ωB97X-D3(BJ) run on TS of the protolysis GeH3I(g) + HI(g) → GeH2I2(g) + H2(g), along the singlet reaction coordinate finished: r_Ge–H (breaking bond) = 1.79 Å, order of the breaking germanium-hydrogen bond from Mayer analysis = 0.36, r_H–I (breaking bond) = 2.16 Å, order of the breaking hydrogen-iodine bond from Mayer analysis = 0.23, bond-forming Ge···I distance = 2.93 Å, Mayer bond order of the incipient Ge···I bond = 0.58